| crystal | symmetry | functional | electron mass (in the ab plane) [m_e] |
|---|---|---|---|
| LiAgPuCl6 | P-31c | r2SCAN+rVV10 | 22 |